Simulation summary

crystal; space group; case; theory; remark; result
H-passivated Si(100)-2×1 surface made up of H–Si–Si–H dimers; -; band of the bend of SiH bonded to three Si (12 modes per cell) at the reacting site before the step Si-H* + Ru(EtCp)(dmpd) → Si-Ru(EtCp)* + Hdmpd (dmpd = 2,4-dimethylpentadienyl), A_cell = 1.2 nm²; rev-vdW-DF2; -; harmonic freq. (intensity-weighted avg.) 596 1/cm
(101) surface of α-cristobalite SiO2 with 4.9 Q³ silanols/nm²; -; band of the torsion of OH bonded to Si (one mode per cell) at the reacting site after the step O-SiMe3* + ZrCl4 → O-ZrCl3* + SiMe3Cl (earlier: SiMe3(NMe2) binds at O-H and loses NMe2 as HNMe2), A_cell = 1.6 nm²; GGA-PBEsol; "such values missed their lab check in r2SCAN+rVV10; the product may have lower forms"; ν̃_harm 532 1/cm
alpha-Al2O3; No. 167; O–O defect pair (O_i–O_i), charge +2, C1 symmetry, local vibrational mode: the highest of 2, mainly a stretch of O-O; HSE06 at r2SCAN's lattice; its lab check passed, but had no case like this; ν_harm 1311 1/cm
(0001) surface of β-Si3N4 bearing 6.0 NH2 and 6.0 NH per square nanometer; -; "band of the wag of NH2 bonded to Si (mixed with the Si-N stretch of NH2 bonded to Hf and Si; one mode per cell) at the reacting site after the step N-H* + N-Hf(NH2)3* → (N)2Hf(NH2)2* + NH3 (earlier: HfCl4 binds at N-H and loses Cl as HCl, then NH3 replaces the grafted group's Cl with NH2, releasing HCl (three times)), A_cell = 1.5 nm²"; r2SCAN+rVV10; "such values missed their lab check in r2SCAN+rVV10; the product may have lower forms"; ν̃_harm 745 1/cm
pristine Ir(111) slab; -; loss peak (mostly the umbrella of CH3 bonded to Al) in the infrared difference spectrum (after less before, reacting groups only, field normal to the surface, 20 cm-1 line width) of the step Cl* + AlMe2* → AlMe2Cl (earlier: AlMe2Cl monomer dissociates at its bond to Cl), A_cell = 1.0 nm²; r2SCAN+rVV10; "such values missed their lab check in r2SCAN+rVV10; the product may have lower forms"; ν̃_harm 1190 1/cm
cubic Y2O3; Ia-3; Al on Y's site next to Zr on Y's site, charge +1, C1 symmetry, local vibrational mode: the 2nd highest of 2 found about its light atoms, mostly of atoms other than the defect's Al; RPBE at r2SCAN's lattice; "its lab check passed, but had no case like this; the structure may be metastable in r2SCAN"; ν_harm 638 1/cm
ordered Hf0.5Zr0.5O2; No. 7; Ta–N defect pair (Ta_Hf–N_O), polar orthorhombic phase, Hf and Zr in alternate (001) planes, charge +2, at a 3-fold site of O, C1 symmetry, local vibrational mode: the only one; r²SCAN; "its lab check passed, but had no case like this; may lie within the host's longitudinal optical band"; "ν_harm 814 1/cm; harmonic LVM frequency (defect nitrogen as ¹⁵N instead of ¹⁴N) 802 1/cm; harmonic vibrational frequency with ¹⁸O substituted for ¹⁶O at an O site 1.54 Å from the defect N atom 800 1/cm"
Si0.5Ge0.5(100) dimer row with OH on Si and H on Ge in every dimer, alternating side to side; -; "band of the bend of GeH bonded to Ge and two Si (the higher in wavenumber of 2 such; one mode per cell) at the reacting site after the step O-H* + MoO2Cl2 → O-MoO2Cl* + HCl, A_cell = 1.2 nm²"; GGA-PBEsol; "one random arrangement of the alloy; the product may have lower forms"; ν̃_harm 553 1/cm